Computed values

crystal	symmetry	case	functional	remark	highest-frequency Γ mode without LO–TO splitting [cm^-1]	expt.
Ag3Sb	Pmmn, orthorhombic	(010) biaxial strain, ε = +1.5%	PET-OMat-S (machine-learned potential)	without LO-TO splitting	137	-
TiTa2C2	Immm	-	HSE	without LO-TO splitting	690	-
MoN	P63/mmc	+1% uniaxial strain along [0001]	GGA-PBEsol	without LO-TO splitting	601	-
BaSrHf3S8	Cm	-	MACE-MPA-0 (machine-learned potential)	without LO-TO splitting	341	-
CrCl3	R-3c, rhombohedral	at the lattice parameters of MoCl3	GGA-PBEsol	without LO-TO splitting	312	-
BaYB2O6	R-3, rhombohedral	-	r²SCAN	without LO-TO splitting	1248	-
BaRhSiO6	P312, trigonal	-	SevenNet-l3i5 (machine-learned potential)	without LO-TO splitting	629	-
YNbO4	I4_1/amd, tetragonal	at the lattice parameters of YVO4	GGA-PBEsol	without LO-TO splitting	974	unstrained YNbO4 (M fergusonite (monoclinic), C2/c): highest zone-centre phonon = 832 cm⁻¹ (Raman-active modes only, Raman spectroscopy)